Simulation summary

- cubic Rb2NaSbCl6 in #225: r²SCAN+rVV10 density 2.96 g/cm³, cohesive energy 3.15 eV/atom
- orthorhombic Ga7As5Se2I2 in #44: r²SCAN+rVV10 density 5.14 g/cm³, energy above competing phases 0 meV/atom, cohesive energy 3.32 eV/atom
- tetragonal Cu2ZrTeI4 in #79: DFT (PBEsol) density 5.91 g/cm³
- rhombohedral Ti2NbP2H2 in #166: DFT (r2SCAN) density 4.97 g/cm³, cohesive energy 4.76 eV/atom, states at Fermi level 0.659 per eV per atom
- Nb4BAs3 in R3m: DFT (r2SCAN) density 7.76 g/cm³, energy above competing phases 30 meV/atom, states at Fermi level 0.28 per eV per atom
- PtCu2Zn in P4/mmm: DFT (r2SCAN) density 12.50 g/cm³, energy above competing phases -17 meV/atom, cohesive energy 4.07 eV/atom, states at Fermi level 0.19 per eV per atom
- tetragonal CaMg4Pb2Ge in #123: DFT (r2SCAN) density 5.05 g/cm³, energy above competing phases 87 meV/atom, cohesive energy 2.60 eV/atom, states at Fermi level 0.34 per eV per atom
- KH2SI in Pmma: r²SCAN+rVV10 density 2.26 g/cm³, energy above competing phases 37 meV/atom
- tetragonal Ca2AcCu3O6 in #123: r²SCAN+rVV10 density 6.56 g/cm³, energy above competing phases 61 meV/atom, cohesive energy 5.30 eV/atom, states at Fermi level 0.13 per eV per atom
- rhombohedral NaYSe2 in #166: r²SCAN+rVV10 density 4.45 g/cm³, energy above competing phases -155 meV/atom, cohesive energy 4.71 eV/atom
- rhombohedral Hf5CN4 in #166: DFT (r2SCAN) density 13.54 g/cm³, energy above competing phases 27 meV/atom, cohesive energy 7.61 eV/atom, states at Fermi level 0.27 per eV per atom
- orthorhombic ZrSi2 in #70: DFT (r2SCAN) density 4.93 g/cm³, states at Fermi level 0.317 per eV per atom [measured: ZrSi2 (orthorhombic, Cmcm): density 4.88 g/cm³ (theoretical density)]
- tetragonal Tl2TeBr6 in #128: r²SCAN+rVV10 density 5.79 g/cm³, energy above competing phases -37 meV/atom, cohesive energy 2.47 eV/atom
- cubic MgRhH3 in #221: DFT (PBEsol) density 5.17 g/cm³, states at Fermi level 0.13 per eV per atom
- hexagonal AcNiPb in #187: DFT (r2SCAN) density 10.00 g/cm³, energy above competing phases 105 meV/atom, cohesive energy 4.07 eV/atom, states at Fermi level 1.02 per eV per atom
- triclinic Al23AsO36 in #1: r²SCAN+rVV10 density 4.08 g/cm³, energy above competing phases 49 meV/atom, cohesive energy 6.43 eV/atom